Computed values

According to DFT-r2SCAN, cubic CsPbCl3 in Pm-3m has a calculated direct band gap of 2.49 eV.
According to r²SCAN+rVV10, SrAgO2 in Cmcm, #63 has a calculated direct band gap of 0.26 eV.
According to DFT-HSE06, KBBr4 in Pnna, #52 has a calculated direct band gap of 5.26 eV.
At the DFT-r2SCAN level, MgP4 (magnesium tetraphosphide) in P21/c, #14 shows a calculated direct band gap of 0.91 eV.